| compound | symmetry | system | method | DOS near E_F (about ±0.2 eV) [states/eV per atom] |
|---|---|---|---|---|
| NbCo2Al | P4/mmm | (110) surface, 4.0 Å film | PBEsol | 1.018 |
| monoclinic PtNiGeSi(1 0 0) | P2₁ | d_slab = 9.7 Å | PBE | 0.466 |